Computed values

* RuRhAl2 (space group P4/mmm), copper substituting for rhodium (Cu_{Rh}), 1 in 8: DFT-PBEsol N(E) within ~0.4 eV of E_F 0.325 states/eV per atom